Calculated properties

(NH4)3KCu2Cl8·4H2O [P-4, no. 81] by r²SCAN+U+rVV10 => quadrupole coupling size (Cu) 85.5 MHz, highest NQR line (Cu) 43.0 MHz
BiCuO2 [Immm] by r2SCAN => quadrupole coupling size (Cu) 51.2 MHz, highest NQR line (Cu) 25.7 MHz, field gradient Vzz (O) 5.15 ×10²¹ V/m², field gradient's asymmetry (O) 0.44, quadrupole coupling size (O) 3.19 MHz, highest NQR line (O) 0.922 MHz